## Fe3 Mn2 Ni2 Pd3(1 1 0) surface (space group P4mm), 7.6 Å film
HSE results
remark: not the ground state
calculated band gap: 0.00 eV

## Si1 Ti1 W1(0 0 1) surface (space group Pnma), 8.0 Å film
HSE results
calculated band gap: 0.00 eV

## Ag1 Al3 Ge2 Sc3 (space group P31m), point defect Al_Sc (q = 0), 27-atom cell
SOGGA results
density of states within about 0.4 eV of the Fermi level: 0.489 states/eV per atom

## Cu1 Sc3 Si2 Zn3 (space group P6̄2m)
HSE results
density of states within about 0.4 eV of the Fermi level: 0.217 states/eV per atom

## Hf2 Se6 Sn1 (space group P3̄1m), freestanding sheet, 3 layers
HSE12 results
ionization potential: 6.51 eV

## Au2 Se4 Sn1 Sr1 (space group I222)
GGA-PBEsol results
remark: doubtful
electron effective mass: 0.37 m_e

## As3 In4 P1(1 1 0) surface (space group Pmn2₁), 8.3 Å film
HSE results
mean distance to the nearest neighbour: 2.596 Å
distance between the film's outermost nuclei: 7.006 Å
shortest distance between two atoms: 2.496 Å

## Fe5 O8(1 1 0) surface (space group C2/m), 14.3 Å film
GGA-PBEsol results
magnetic moment: 1.18 μB/atom

## In1 S1 Sb1 (space group C2/m), freestanding sheet, 4 layers
optB86b-vdW results
ionization potential: 5.25 eV

## La2 O5 Te2 Zr2(1 0 1) surface (space group I4/mmm), 8.1 Å film
N12 results
ionization potential: 3.24 eV

## Mo2 S8 Ti1 W1 (space group P3m1), point defect Cr_Mo (site 1 of 2), 1 in 6
rVV10 results
density of states within about 0.4 eV of the Fermi level: 0.168 states/eV per atom

## Co2Al2Si (space group P-3m1), Pb substituting for Al, 1 in 12
optB86b-vdW results
remark: doubtful: it includes the strain energy of another functional's geometry
substitution energy: 2.11 eV